compound	functional	remark	activation barrier from the adsorbed reactant [eV]
O-transfer step from adsorbed RuO(C6H6) to the Ru(0001) surface, RuO(C6H6)* → Ru(C6H6)* + O*	RPBE//rev-vdW-DF2	the top lies below the separated reactants or products	-0.43
B-transfer step from adsorbed BOH to the Mo(111) surface, BOH* → OH* + B*	RPBE//rev-vdW-DF2	-	0.75